DFT results

## C₈H₇O₂RbTe in P2₁/c
r²SCAN+rVV10 results
electron mass (at 3° from a): 4.0 m_e
electron mass (along b): 8.1 m_e
electron mass (at 3° from the normal to the ab plane): 25 m_e

## C5H3ClCuN2O2 in Pbcm
r²SCAN+rVV10 results
electron mass (along c): 2.0 m_e
electron mass (along b): 10 m_e

## KNa₂TlCl₆ in R3
r²SCAN+rVV10 results
electron mass (in the ab plane): 1.6 m_e
electron mass (along c): 1.8 m_e

## KZnAsCl₆ in P312
r²SCAN+rVV10 results
electron mass (in the ab plane): 1.6 m_e
electron mass (along c): 1.4 m_e

## C₆H₁₂MgO₁₄P₂ in P1̄
r²SCAN+rVV10 results
electron mass (at 4° from a): 1.5 m_e
electron mass (at 5° from the normal to the ac plane): 11 m_e

## C13H13N in P21
r²SCAN+rVV10 results
electron mass (along b): 11 m_e
electron mass (at 3° from the normal to the bc plane): 15 m_e

## CsPu₃F₉ in Amm2
r²SCAN results
electron mass (along b): 6.2 m_e
electron mass (along a): 18 m_e

## C₅H₇CdCl₂NO₂ in P2₁2₁2₁
r²SCAN+rVV10 results
electron mass (along b): 14 m_e
electron mass (along a): 18 m_e
electron mass (along c): 41 m_e

## Ca₂TeF₂ in I4/mmm
r²SCAN results
electron mass (in the ab plane): 0.77 m_e

## BaTi₆O₁₂ in C2/m
r²SCAN+U results
electron mass (along b): 5.5 m_e
electron mass (at 20° from the normal to the ab plane): 6.8 m_e
electron mass (at 20° from a): 12 m_e

## WO(PO₄) in P2₁2₁2₁
r²SCAN+U results
electron mass (along a): 0.44 m_e
electron mass (along c): 48 m_e

## Rb₂Pu₂ZrSe₆ in C2/m
r²SCAN+rVV10 results
electron mass (along b): 2.6 m_e
electron mass (along a): 6.0 m_e

## Li₂CaHfF₈ in I4̄
r²SCAN results
electron mass (in the ab plane): 35 m_e

## Rb2Na2HgAs2 in R-3m
r²SCAN+rVV10 results
electron mass (in the ab plane): 0.28 m_e
electron mass (along c): 0.27 m_e

## C₁₂H₁₂BN₈Tl in P1̄
r²SCAN+rVV10 results
electron mass (at 20° from the normal to the ab plane): 3.1 m_e
electron mass (at 21° from a): 5.6 m_e
electron mass (at 7° from the normal to the ac plane): 8.7 m_e

## LiCa2TcN4 in Pmn21
r²SCAN results
electron mass (along a): 1.7 m_e
electron mass (along b): 2.5 m_e
electron mass (along c): 3.8 m_e